Simulation summary

Compound & Symmetry & System & Method & Remark & Surface energy [J/m²] \\
\hline
Cu3Au-type Ni₃Pt(111) surface & - & slab thickness = 6.3 Å & MEAM (force field) & - & 1.61 \\
AuBe & P213 & (001) surface, 11.6 Å film & PBE+SOC & doubtful: it includes the strain energy of another functional's geometry & 1.08 \\